First-principles data

When YScIn2N4 (I4/mmm) (at 8 GPa) is calculated with DFT-r2SCAN (remark: without LO-TO splitting), the highest Γ-point phonon frequency is 529 cm-1.
When Sb4O2S2TeSe (Cm) (-2% uniaxial strain along [010]) is calculated with r²SCAN+D3(BJ) (remark: without LO-TO splitting), the highest Γ-point phonon frequency is 623 cm-1.
We ran PET-OMat-S (machine-learned potential) on TiPtCu4 (No. 216) (remark: without LO-TO splitting) and found that its highest Γ-point phonon frequency is 375 cm-1.
We ran DFT-r2SCAN on Cd5ZnSe6 (No. 156) (remark: without LO-TO splitting) and found that its highest Γ-point phonon frequency is 224 cm-1.
When CN6O (No. 62) (at 4 GPa) is calculated with HSE06+D3(BJ) (remark: without LO-TO splitting), the highest Γ-point phonon frequency is 2380 cm-1.
When BaY2Se3 (P-3m1) is calculated with DFT-r2SCAN (remark: without LO-TO splitting), the highest Γ-point phonon frequency is 197 cm-1.
When Mg4RhNi (P4/mmm) is calculated with DFT-PBEsol (remark: without LO-TO splitting), the highest Γ-point phonon frequency is 320 cm-1.
When MgNb2Ni3 (No. 123) ((001) biaxial strain, ε = +0.8%) is calculated with HSEsol (remark: without LO-TO splitting), the highest Γ-point phonon frequency is 291 cm-1.